DFT results

* LaAuSb2 (#129), n-type conduction: r2SCAN + spin-orbit coupling (remark: The undoped crystal's own electrons and holes change the coefficient by 10 μV/K or more up to 10²¹ per cm³ at 300 K, up to 10²¹ at 600 K and up to 10²¹ at 900 K, and the second set's often at heavier doping and lower temperature too. Those values hang on the overlap, and on giving electrons and holes the same relaxation time. r2SCAN can close a real gap. HSE06 gives these bands no gap) peak thermoelectric power factor per relaxation time at room temperature 5.4 ×10¹⁰ W/(m K² s), peak thermoelectric power factor per relaxation time at 600 K 15 ×10¹⁰ W/(m K² s), peak thermoelectric power factor per relaxation time at 900 K 20 ×10¹⁰ W/(m K² s)